Calculated properties

[HSE06] Cd2Hg2SSe3 (P3m1): calculated band-gap energy = 0.60 eV
[B3LYP] Ga4AsPSb2 (I-4), +1.5% [100] uniaxial strain, lateral dimensions fixed: calculated band-gap energy = 0.82 eV
[r2SCAN+D3(BJ)-ATM] Bi2Si2O7 (C2/m), at 3 GPa: calculated band-gap energy = 2.88 eV
[HSE06] Ti2Cr (Cmcm), at 8 GPa: calculated band-gap energy = 0.00 eV